DFT results

LAK on r2SCAN geometries gives an O atom (bonded to 1 In and 3 Zn; 3.83 Å from the defect) at interstitial H (charge -1; as a hydroxyl; nearest metals Zn at 2.5 Å, Zn at 2.6 Å, Ga at 2.7 Å, In at 2.9 Å and Zn at 3.0 Å) in amorphous In-Ga-Zn oxide (In:Ga:Zn = 1:1:2) (remark: such values missed their lab check; a learned potential made the glass; metals trap two of the electrons, and in HSE06 such forms are almost never as stable as charge +1; includes a lasting rearrangement of the glass) a C_Q (e²qQ/h) of ¹⁷O of 2.08 MHz.
PBEsol ΔSCF on r2SCAN+rVV10 geometries predicts that a surface W atom (bonded to 10 W, and to C and O of the adsorbate; 0.1 Å above the adsorbate-free surface's top heavy atom; one of 6 alike) beside the adsorbed product of the step CCTBA → CO* + C11H10Co2O5* (CCTBA dissociates at its Co-C bond) on adsorbate-free W(110) (surface coverage 0.88 nm⁻²) (remark: its lab check passed, but had no case like this; the product may have lower forms) has a BE(W 4f7/2) relative to the Fermi edge with single-line experimental calibration of 31.32 eV and a W 4f7/2 relative binding energy (substrate line set to zero) of -0.07 eV.
r2SCAN + a Boltzmann size-effect model predicts that orthorhombic Au2Ca [Imma] ((001)-oriented single crystal, current in the (001) plane at 90° to [100], completely diffuse boundary scattering at the surfaces) (remark: not checked against measurements; its bulk resistivity comes from a calculation that missed its lab check) has a 295 K resistivity of a 5 nm-thick film of 34.2 μΩ-cm, a 295 K resistivity of a 10 nm-thick film of 26.3 μΩ-cm and a 295 K resistivity of a 20 nm-thick film of 21.9 μΩ-cm.
r2SCAN+rVV10 predicts that a gain peak (mostly the Si-O stretch of O bonded to Si and Zn) in the infrared difference spectrum (after less before, reacting groups only, field normal to the surface, 20 cm-1 line width) of the step Zn-O-H* + Hf(NMe2)4 → Zn-O-Hf(NMe2)3* + HNMe2 (earlier: ZnMe2 binds at O-H and loses Me as CH4, then H2O replaces the grafted group's Me with OH, releasing CH4) on SiO2(101) (α-cristobalite, 4.9 single silanols/nm²) (1.6 nm² per periodic cell) (remark: not checked against measurements; the product may have lower forms) has an infrared intensity per cell of a single line as high as the gain peak of 170 km/mol.